Simulation summary

a single H substituting for one O in amorphous In–La oxide of composition In:La = 5:1 (Fermi level at the conduction-band minimum, relative to ½O2 and ½H2) was studied in HSE06 (relaxed in HSE06) (remark: a learned potential made the glass; not checked against measurements), where its standard deviation of the formation energy over sites, charge state +1 equals 0.28 eV.
Cl on O's site in amorphous Ga-Zn oxide (Ga:Zn = 1:2) (Fermi level at the conduction band minimum, against ½Cl2 and ½O2) was studied in HSE06 (relaxed in HSE06) (remark: a learned potential made the glass; not checked against measurements), where its standard deviation of the formation energy over sites, charge state +1 equals 0.34 eV.
O interstitial in an amorphous In-Ga mixed oxide (In:Ga = 3:1 by moles of metal) (EF at the CBM, referenced to ½O2) was studied in HISS (remark: a learned potential made the glass; not checked against measurements, and a related check on crystals missed), where its standard deviation of the formation energy over sites, charge state 0 equals 0.16 eV.
Within HSE06, V_O in amorphous In-Si-O (In:Si = 14:1 at. ratio) (EF at the CBM, referenced to ½O2) (remark: a learned potential made the glass; not checked against measurements; some of its traps are shallow in r2SCAN, and may ionise in a larger cell) is found to have a standard deviation of the formation energy over sites, charge state 0 of 0.65 eV.
O interstitial in low-density amorphous InGaZnO4 (5.24 g/cm³) (EF at the CBM, referenced to ½O2) was studied in HSE06 (relaxed in HSE06) (remark: a learned potential made the glass; not checked against measurements, and a related check on crystals missed), where its standard deviation of the formation energy over sites, charge state -1 equals 0.36 eV.
Within HSE06 (relaxed in HSE06), a single H substituting for one O in amorphous In–Al oxide of composition In:Al = 2:1 (Fermi level at the conduction-band minimum, relative to ½O2 and ½H2) (remark: a learned potential made the glass; not checked against measurements; some of its traps are shallow in r2SCAN, and may ionise in a larger cell; at some sites another trap is over 1 eV lower) is found to have a standard deviation of the formation energy over sites, charge state -1 of 0.76 eV.
Within HSE06, the Cl_O defect in a-Ga-Zn-O (Ga/Zn = 2/1) (Fermi level at the conduction-band minimum, relative to ½Cl2 and ½O2) (remark: a learned potential made the glass; not checked against measurements) is found to have a standard deviation of the formation energy over sites, charge state +1 of 0.55 eV.
V_O in amorphous In-Hf-O (In:Hf = 5:1 at. ratio) (EF at the CBM, referenced to ½O2) was studied in HSE06 (remark: a learned potential made the glass; not checked against measurements), where its standard deviation of the formation energy over sites, charge state +2 equals 0.52 eV.